First-principles data

amorphous InGaZnO4 generated with a cooling rate of 3 K/ps, In atom (bonded to 5 O; 3.82 Å from the defect) at an O vacancy (charge 0; the missing O was bonded to 1 In, 1 Ga and 2 Zn; nearest metals Ga at 1.5 Å, Zn at 1.5 Å, In at 2.2 Å, Zn at 2.5 Å and Zn at 3.6 Å) | HSE06 on r2SCAN geometries (remark: such values missed their lab check, which had only other elements; a learned potential made the glass) | ¹¹⁵In C_Q: -115 MHz